First-principles data

HgIn2Se4 (I-4) by LDA => cell length a 5.757 Å, length of lattice vector c 11.413 Å [lab value: a = 5.764, c = 11.8 Å (defect chalcopyrite, 298 K)]